Calculated properties

* Hf3Pd2NiGaAl2, (010) film, about 12 Å thick ({10-10} on the underlying hexagonal axes), with Cu for the outermost Pd: DFT (r2SCAN) density of states N(E) averaged over approximately E_F ± 0.2 eV 0.590 states/eV per atom
* Mo2W4Nb3Ta3 [I4/mmm]: N12 average volume per atom 17 Å3/atom
* CaO2 [Pna21], (010) surface, 5.4 Å film: DFT (r2SCAN) E_vac − E_CBM 1.1 eV
* TiK3Cl6 [R-3]: DFT (r2SCAN) average volume per atom 29 Å3/atom
* TaFe2Pt [I-4m2], (100) surface, 3.7 Å film: hybrid DFT (HSE06) (remark: doubtful: it includes the strain energy of another functional's geometry) surface energy 2.5 J m-2
* WBa2O5 [Pnma], sulfur on the oxygen site (site 3 of 4), substitution level 1/20: DFT (r2SCAN) a-axis lattice constant 7.466 Å, unit-cell parameter b 5.792 Å, c lattice constant 11.90 Å, ⟨d_NN⟩ at the dopant site 2.409 Å, volumetric strain based on volume per atom 4.829 %
* Zr5Mo [P4/mmm]: DFT (PBEsol) average volume per atom 21 Å3/atom
* CaFeNiSi2 [I-4m2], (100) surface, 7.7 Å film: DFT (r2SCAN) work function φ 4.0 eV
* Sr9In3O2 [P-3m1], neutral In vacancy (site 1 of 2), 28-atom cell, from the pure elements: rev-vdW-DF2 E_form 2.0 eV
* Ag3CuBr2Cl6 [Cm]: optB88-vdW (remark: doubtful: it includes the strain energy of another functional's geometry) enthalpy of formation -0.6 eV per atom
* ordered In0.5Ga0.5P0.75As0.25 [R3m], neutral gallium on the indium site (site 2 of 4), 48-atom supercell, elemental reference states: DFT (PBEsol) E_form -0.5 eV
* SnCd4S4Se [R3m]: PET-OMat-S (machine-learned potential) average volume per atom 22 Å3/atom
* Al3V2 [C2/m]: PBEsol+DMFT largest long-lived d-shell local moment in the paramagnetic state 0.176 Bohr magnetons, largest equal-time local magnetic moment of any d shell 1.895 Bohr magnetons
* AgPt4 [C2/m], (001) surface plane, slab thickness = 12.0 Å: vdW-DF-cx work function φ 5.8 eV
* Cu2Ni [P-3m1], (10-10) surface plane, slab thickness = 10.8 Å: HSE12s (remark: doubtful: it includes the strain energy of another functional's geometry) surface energy 1.6 J m-2
* GaCuAuSc [F-43m], (110) surface plane, slab thickness = 11.2 Å: DFT (r2SCAN) work function φ 4.1 eV
* Al3CoSc4 [P4/mmm], iridium on the cobalt site, substitution level 1/4: DFT (r2SCAN) density of states N(E) averaged over approximately E_F ± 0.4 eV 0.396 states/eV per atom, degree of spin polarisation around E_F 16.64 %, net spin magnetic moment per cell 2.539 Bohr magnetons, largest atomic spin magnetic moment 1.536 Bohr magnetons
* ZnIrScY [F-43m]: DFT (PBEsol) (remark: without LO-TO splitting) top zone-centre optical mode 215 1/cm
* Zn2PdPt5 [Pbam], copper on the zinc site, substitution level 1/8: hybrid DFT (HSE06) (remark: doubtful: it includes the strain energy of another functional's geometry) ΔE_sub 1.2 eV
* Zn2SnMgO4 [Cm]: HISS computed width of the largest electronic gap close to E_F 2.747 eV, computed E_LUMO − E_HOMO 2.747 eV
* As2Se3 (diarsenic triselenide) [C2/m]: hybrid DFT (HSE06) computed width of the largest electronic gap close to E_F 1.073 eV, computed E_LUMO − E_HOMO 1.073 eV [lab value: As2Se3 (amorphous): optical gap 1.76 eV (300 K, liquid quenched)]
* calcium metagermanate wollastonite [P-1], silver on the calcium site (site 3 of 3), substitution level 1/6: hybrid DFT (HSE06) computed width of the largest electronic gap close to E_F 2.433 eV, computed E_LUMO − E_HOMO 1.803 eV, net spin magnetic moment per cell 1 Bohr magnetons, largest atomic spin magnetic moment 0.514 Bohr magnetons
* FeNa2Br4 [Cmmm]: hybrid DFT (HSE06) computed width of the largest electronic gap close to E_F 3.908 eV, computed E_LUMO − E_HOMO 3.908 eV, largest atomic spin magnetic moment 3.712 Bohr magnetons
* MoTa2N3 [Pmc21]: WC (remark: doubtful: it includes the strain energy of another functional's geometry) enthalpy of formation -1.2 eV per atom